DFT results

* aminated monoclinic HfO$_{2}$(001) (3.8 bridging NH$_{2}$/nm², 3.8 bridging OH/nm²) after adsorption of 0.9 HF/nm², 1.05 nm² supercell: r2SCAN+rVV10 (remark: a rebuilt layer, which a real surface needn't reach; the starting surface has a lower form) mean Bader charge (added H bonded to 1 N) 0.39 e, mean H-N bond length (added H bonded to 1 N) 1.015 Å